HISS run on monoclinic hafnium oxide, vacancy–aluminum complex (V_O–Al_Hf), oxygen site having 3 hafnium neighbours, mean distance 2.08 Å, excess of spin-up over spin-down worth 1 μB at charge +2 and 0 μB at charge +1, charge +1 relaxed to a metastable form (remark: the host also self-traps holes; such values missed their lab check) finished: vertical photoionization energy for hole emission from charge state +2 = 2.88 eV